* monoclinic HfO2 (P21/c), La on Hf's site next to Nb on Hf's site, charge -1, spin 1/2, about C1 symmetry, nucleus: Hf with 7 O at 2.05 to 2.23 Å, 3.38 Å from the atom with the most spin: r2SCAN on HSE06 geometries (remark: hardly checked against measurements for such a metal; the isotropic part lacks core polarization) isotropic component of the ¹⁷⁷Hf hyperfine tensor 17.5 MHz, axial part (A∥ − A_iso)/2 of the ¹⁷⁷Hf hyperfine tensor 0.29 MHz
* Ge4SeS3 (P-1), K on Ge's site, an ordered alloy, on the 2i site with 3 S neighbours at a mean 2.44 Å: HSE06 hybrid DFT (remark: not checked against measurements) upper limit of the stable charge-state range 0.00 e, q_min (lowest stable charge state) -1 e
* intermediate in the aqueous cleavage of the Si-C bond of Si(OH)2-CH2 in the ring Si(OH)2CH2(SiH2CH2) (a cluster model of SiC or SiCO) by HF, 3 further explicit waters, etchant at 1 mol/L, associative path; at this point: adduct: ωB97M-V/SMD//B3LYP-D4 Si–C(leaving group) Wiberg bond index 0.65, IAO atomic charge at the Si centre 1.71 e, q_IAO(leaving C) -1.13 e, Wiberg bond order (WBO) of the new silicon–fluorine bond 0.42
* β-Si3N4(0001) with 6.0 NH2 and 6.0 NH per nm², surface N atom (bonded to 2 H and Si, and to Co of the adsorbate; donating an H bond to N; level with the adsorbate-free surface's top heavy atom) beside the adsorbed product of the step Co(CO)3(NO) → Co(CO)2(NO)* + CO, coverage 0.67 per nm²: PBEsol ΔSCF on r2SCAN+rVV10 geometries (remark: its lab check passed, but had no case like this; the product may have lower forms) N 1s binding energy (referenced to the vacuum level of the adsorbate-free surface, calibrated to one measured line) 402.56 eV, N 1s core-level shift with respect to the substrate line 2.00 eV
* gaseous SiF2(OiPr), name: difluoro(isopropoxo)silicon: binary-encounter-Bethe (BEB) theory on G0W0 levels//ωB97X-D3(BJ) (remark: not checked against measurements) electron-impact total ionization cross section (TICS) at 10 eV 0.0328 Å², electron-impact total ionization cross section (TICS) at 12 eV 0.194 Å², electron-impact total ionization cross section (TICS) at 15 eV 1.01 Å², electron-impact total ionization cross section (TICS) at 20 eV 3.73 Å², electron-impact total ionization cross section (TICS) at 30 eV 8.50 Å², electron-impact total ionization cross section (TICS) at 50 eV 13.0 Å²
* amorphous oxide with a metal composition of In:Ga:Zn = 1:2:1, O atom (bonded to 2 Ga and 1 Zn; to 2 Ga and 2 Zn without the defect; 1.51 Å from the defect) at interstitial H (charge -1; as a hydroxyl; nearest metals Ga at 2.2 Å, Zn at 2.4 Å, Zn at 2.5 Å, Ga at 2.5 Å and Zn at 2.6 Å): r2SCAN meta-GGA (remark: not checked against measurements; a learned potential made the glass; metals trap two of the electrons, and in HSE06 such forms are almost never as stable as charge +1; includes a lasting rearrangement of the glass; without the cell's charged background, about 0.2 eV higher per unit of positive charge; with the core hole its sign may differ) initial-state O 1s core-level binding energy shift relative to the O average in the defect-free film -0.01 eV, defect-induced initial-state shift in the O 1s binding energy of the same atom -0.17 eV
* Al4Sb3As (P-43m, No. 215), indium replacing aluminum, ordered compound, μi set to the pure elements: HSE06 hybrid DFT (remark: not checked against measurements) formation energy (EF = Eg/2) 0.31 eV, lowest-formation-energy charge state at midgap 0.00 e, formation energy in the 0 charge state with the Fermi level at the valence band maximum 0.31 eV
* Al(CH3)3* + ZrI4* → Al(CH3)3I* + ZrI3* over Al-terminated ZrAl3(110) in the D0_23 structure: r2SCAN+rVV10//rev-vdW-DF2 (remark: the same calculation in rev-vdW-DF2 missed its lab check; close to its periodic image, so may depend on the cell's size; the path's real top is probably higher; only an estimate, as no saddle converged) activation energy relative to the separately adsorbed reactants 1.86 eV
* single oxygen atom on the (111) face of gold: DFT (PBEsol) (remark: not checked against measurements) adatom binding energy relative to the free atom (negative = bound) -3.649 eV
* bare GaAs(110) surface, Cl atom (bonded to Cl) of intact adsorbed Cl2, surface concentration Γ = 0.74 nm⁻²: r2SCAN on r2SCAN+rVV10 geometries (remark: at best metastable, as a reacted form is lower) initial-state Bader charge of Cl (no core hole) -0.27 e
* copper dialuminide (CuAl2) (I4/mcm, No. 140), substitutional-interstitial Mn-F pair (Mn on the Cu site), θ phase, supercell of 96 sites, pair separation 4.24 Å, no common host neighbour, F coordinated by 2 Al: PBEsol on rescaled r2SCAN geometries (remark: not checked against measurements; the functionals find different magnetic states) pair binding energy (positive when binding is favorable) -0.091 eV
* interstitial carbon close to the interface of Al2O3 with the (0001) face of 4H-SiC, 1.1 Å deep in a-Al2O3 on Si-face 4H-SiC (0001), interface 1, bonded to 1 Al and 2 O in charge state +2, to 3 Al and 1 O in charge state -2: r2SCAN meta-GGA (remark: one site in one model; includes a wider rearrangement of the stack; the defect moves or rebonds away from this site; not converged with the cell's size; its depth differs with its charge; the same calculation in HSE06 missed its lab check) effective correlation energy U_eff at charge state -1 -0.66 eV
* amorphous InZnO_x (In/Zn = 1/5), O atom (bonded to 4 Zn; 3.83 Å from the defect) at interstitial H (charge +1; as a hydroxyl; nearest metals Zn at 2.2 Å, Zn at 2.4 Å, Zn at 2.4 Å, Zn at 2.7 Å and In at 2.7 Å): HSE06 on r2SCAN geometries (remark: such values missed their lab check; a learned potential made the glass; includes a lasting rearrangement of the glass; the sign means little, as η is near 1) ¹⁷O quadrupolar coupling constant C_Q 3.09 MHz
* vacuum-separated Hf0.5Zr0.5O2 (111) slab containing 6 cation planes and constructed from the non-centrosymmetric orthorhombic structure (space group Pca2_1), polar axis c, Hf and Zr in alternate planes, with 1 × (OH⁻ added on the positive face and H⁺ added on the negative face), doped with 1 Ge for Hf per 45 Å² cell, dopants in the outermost cation layer at the polarization's positive face: one-shot HSE06 on r2SCAN+rVV10 orbitals and geometries (remark: not checked against measurements; sensitive to the arrangement of H; the k-mesh can miss a band edge) ionization potential (IP) on the positive-polarization side 8.57 eV, E_vac − E_VBM at the negative polar surface 6.80 eV, electron affinity (EA) on the face with positive polarisation charge 3.22 eV, EA of the negatively polarized surface 1.45 eV, computed energy band gap (counting any surface states) 5.35 eV
* hydroxylated monoclinic ZrO2(-111) surface (4.5 bridging OH/nm²), Cl atom (bonded to Zr of the surface; accepting an H bond from O) of intact adsorbed Si(nPr)Cl3, surface concentration Γ = 0.75 nm⁻²: PBEsol ΔSCF on r2SCAN+rVV10 geometries (remark: its lab check passed, but had no case like this; partly dissociated, with a bond stretched by over 18%; at best metastable, as a reacted form is lower; a bond of the surface opens) Cl 2p3/2 binding energy (referenced to the vacuum level of the adsorbate-free surface, calibrated to one measured line) 203.21 eV
* wet-chemical oxidation of the Si-H bond in a Si(SiH3)3-H cluster representing silicon by aqueous HO2⁻, no additional explicit water molecules, 1 M etchant, stepwise oxidation: ωB97M-V/SMD//B3LYP-D4 (remark: this method missed its lab check; with so few waters the separated reactants lie too high, so the etchant seems too reactive) relative electronic energy of the pre-reactive complex (separated reactants set to zero) -11.1 kJ/mol, ΔEel(separated reactants → intermediate adduct) -49.4 kJ/mol, product complex (PC) electronic energy relative to infinitely separated reactants -464.2 kJ/mol
* glassy phosphosilicate network of composition Si32P4O74 with 0.125 P atoms per Si, reaction P-O + H2S → P-SH + H-O of one molecule with one P-O bond, at one 1.59 Å bond picked for a low transition state and for a low product, with the attacked P bonded to 4 O, and the leaving O to 1 P and 1 Si at an angle of 136° to the bond, at the transition state: r2SCAN+rVV10 (remark: the glass is a bond-switching model; other bonds change too; the highest of 2 saddles; a higher saddle may lie on the way) distance between the attacked P and the leaving O 2.13 Å, r(P_attacked–S_molecule) 2.10 Å, interatomic distance between the reacting molecule's S and the migrating H 3.75 Å, internuclear distance r from the migrating H to the leaving-group O 1.94 Å
* organosilicate glass (SiCOH) with one methyl group to three Si (modelled as Si30C10O55H30), reaction Si-CH3 + H2S → Si-SH + CH4 of one molecule with one Si-CH3 bond, at one 1.84 Å bond picked for a low transition state, with the attacked Si bonded to 3 O and 1 C, and the leaving C to 3 H and 1 Si at angles of 111°, 111° and 111° to the bond, before the molecule comes: r2SCAN+rVV10 (remark: the glass is a bond-switching model) net charge on the attacked Si by Bader partitioning 3.16 e, net Bader charge on the departing C -0.71 e
* adsorbed Co monomer on compressively strained Ir(111) (1.5%, biaxial): transition-state theory on PBEsol with r2SCAN+rVV10's prefactor (remark: not checked against measurements) per-path rate constant for hopping in the lowest-barrier direction at 25 °C 2e+08 s⁻¹, per-path rate constant for hopping in the lowest-barrier direction at 100 °C 1.3e+09 s⁻¹, per-path rate constant for hopping in the lowest-barrier direction at 250 °C 1.1e+10 s⁻¹, per-path rate constant for hopping in the lowest-barrier direction at 400 °C 3.6e+10 s⁻¹
* clean cubic TaN(100) in a distorted geometry, Ge atom (in Cl2Ge; bonded to 2 Cl, and to Ta of the surface) of reacted GeCl4 (split into Cl2Ge (on Ta) and 2 × Cl (on Ta)), surface concentration Γ = 0.65 nm⁻²: r2SCAN ΔSCF on r2SCAN+rVV10 geometries (remark: not checked against measurements; the thin slab distorts; the surface is metastable, as it has a lower form; the slab is probably too thin, so it may be 0.4 eV off; a 3p hole stands in for the 3d one; other products may be lower) work-function-corrected Ge 3d5/2 binding energy shift vs. Ge with 4 bonded Cl neighbours in GeCl4 vapour (Φ of the adsorbate-free surface added) -6.64 eV, germanium 3d5/2 chemical shift (initial-state part, relative to germanium bonded to 4 Cl in GeCl4 vapour, after adding the work function of the surface without adsorbates) -3.85 eV, final-state (FS) term of the Ge 3d5/2 CLS (ref. Ge bound to 4 Cl in GeCl4 gas, adsorbate-free surface WF added) -2.79 eV
* clean Mo(110) surface, intact adsorbed Cr(CO)6, surface concentration Γ = 0.89 nm⁻²: r2SCAN on r2SCAN+rVV10 geometries Φ (with adsorbate) 5.00 eV
* non-crystalline HfO2 layer over a non-crystalline InGaZnO4 underlayer, O vacancy (charge 0; 2.4 Å into the amorphous InGaZnO4 from the interface; nearest its centre are In at 1.8 Å, In at 2.4 Å and O at 2.5 Å) in a stack: PBEsol on HSE06 geometries (remark: atoms' shifts narrowly missed their lab check; one small model of the interface; includes a wider rearrangement of the stack; atoms move off their sites) defect-induced O 1s core-level binding energy shift (initial-state approximation, single atom at 3.5 Å from the defect centre, higher-valued of 2 groups there) 0.16 eV, initial-state contribution to the defect-induced Zn 2p binding-energy shift ΔEB of an individual atom 3.6 Å from the defect center (algebraically lower of 2 distinct shifts at that distance) 0.04 eV, defect-induced Zn 2p core-level binding energy shift (initial-state approximation, single atom at 3.6 Å from the defect centre, higher-valued of 2 groups there) 0.35 eV, defect-induced initial-state In 3d CLS of a single atom at 3.6 Å from the centre of the defect -0.08 eV, defect-induced initial-state O 1s CLS of a single atom at 3.6 Å from the centre of the defect 0.65 eV, defect-induced initial-state Ga 2p CLS of a single atom at 3.6 Å from the centre of the defect -0.19 eV
* wurtzite AlN with 16.7% Mg and 16.7% Zr on the cation sublattice, uniform switching path through layered-hexagonal, (0001) film, ε_biax = +2%, one quasirandom Al32Mg8Zr8N48 cell: r2SCAN+rVV10 (remark: not checked against measurements) activation barrier for ferroelectric switching 140.2 meV per formula unit, energy offset of the reversed-polarization state from the starting state, without dopant migration -6.0 meV per formula unit, spontaneous polarisation along c, taken as half the switched charge 101.7 μC cm⁻²
* vanadium carbide (VC) (Fm-3m, No. 225), diffusion of interstitial oxygen, O replacing C at rest, the C atom kicked out, gas reference O2 at 1 bar, dilute, no compounds formed: RPBE + harmonic transition-state theory on rescaled r2SCAN geometries and vibrations (remark: not checked against measurements; run without spin, though r2SCAN would give the crystal moments; a lower path may have been missed) common logarithm of the permeability coefficient in atoms per metre per second at 100 °C -37.1, common logarithm of the permeability coefficient in atoms per metre per second at 400 °C -12.3, common logarithm of the permeability coefficient in atoms per metre per second at 800 °C -0.8
* zeta-niobium pentoxide, zinc replacing niobium, each chemical potential set to the energy per atom of the pure element: HSE06 hybrid DFT (remark: a hybrid suits this metal reservoir poorly; not checked against measurements) formation energy (EF = Eg/2) 8.00 eV, lowest-formation-energy charge state at midgap -3 e, formation energy in the +3 charge state with the Fermi level at the valence band maximum 6.35 eV, formation energy in the +2 charge state with the Fermi level at the valence band maximum 6.71 eV, formation energy in the +1 charge state with the Fermi level at the valence band maximum 7.76 eV, formation energy in the 0 charge state with the Fermi level at the valence band maximum 9.19 eV
* reaction RuCp2* → Ru(Cp)* + (Cp)* on Ru(10-15) precovered with 11.8 H per nm², periodic surface cell of 1.69 square nanometres: RPBE//rev-vdW-DF2 transition-state energy relative to the gas-phase reactant 0.70 eV
* the first transition state in the aqueous cleavage of the Si-N bond of SiCl(OH)2-NHSiH3 (a cluster model of nitride with leftover Cl) by water (helped by NH3), 3 further explicit waters, etchant at 1 mol/L, associative path; at this point: Si-O forms and 2 H transfers: ωB97M-V/SMD//B3LYP-D4 Si–N(leaving group) Wiberg bond index 0.78, IAO atomic charge at the Si centre 1.72 e, q_IAO(leaving N) -1.18 e, Wiberg bond index of the forming Si–O bond 0.40
* amorphous oxide with a metal composition of In:Ga:Zn = 1:4:1, O atom (bonded to 2 Ga and 2 Zn; 3.05 Å from the defect) at an O vacancy holding one H (charge +1; as H on metal; the missing O was bonded to 1 In, 2 Ga and 1 Zn; nearest metals Ga at 1.8 Å, In at 2.3 Å, Ga at 2.8 Å, Zn at 2.9 Å and Zn at 3.2 Å): HSE06 on r2SCAN geometries (remark: such values missed their lab check; a learned potential made the glass) ¹⁷O quadrupolar coupling constant C_Q 4.21 MHz
* α-cristobalite SiO2(101) with 4.9 NH2 per 100 Å², etch step (*O)3Si(NH2) + HF(g) + HF(g) → (*O)3SiF + HF(g) + NH3(g) (HF replacing NH2, with a second HF as the proton's relay), lateral cell size: 1.63 nm²: r2SCAN+rVV10 (remark: the surface is metastable, as it has a lower form) interatomic distance between the newly bonded Si and F atoms in the product 1.58 Å
* diamond-cubic germanium (Fd-3m, No. 227), zinc interstitial, at the measured lattice, charge +1, spin 1/2, about Td symmetry, nucleus: Ge with 4 Ge at 2.44 to 2.45 Å, 4.71 Å from the atom with the most spin, mean of 12 alike: DD-PBE0 on HSE06 geometries (remark: probably depends on the cell's size) atomic spin population (Voronoi partitioning) 0.008 electrons
* alpha-gallium nitride, pair made of sulfur replacing nitrogen and cadmium replacing gallium, charge +1, spin 1/2, about C1 symmetry, nucleus: N with 3 Ga at 1.94 to 1.95 Å and 1 Cd at 2.21 Å, with the most spin: HSE06 hybrid DFT a_iso(¹⁴N) 18.4 MHz, ¹⁴N anisotropic hyperfine constant b (A∥ = a + 2b) 24.2 MHz, ¹⁴N nuclear quadrupole coupling constant 3.34 MHz, EFG asymmetry (Vxx − Vyy)/Vzz 0.04, atomic spin population (Voronoi partitioning) 0.498 electrons, net s-electron spin within the atom's projector augmented-wave sphere 0.013 electrons
* reaction Co(iPr-amd)2* + H* → Co(iPr-amd)* + HiPr-amd* on Co/Si-terminated CoSi2(110), HiPr-amd: N,N'-diisopropylacetamidine, iPr-amd: N,N'-diisopropylacetamidinate: optB88-vdW//rev-vdW-DF2 (remark: the same calculation in rev-vdW-DF2 missed its lab check; the saddle is only one stage's, and another may be higher; the barrier may be far too high, as the path may not begin at the reactant's lowest pose; DFT didn't follow the whole path) activation energy relative to the separately adsorbed reactants 0.62 eV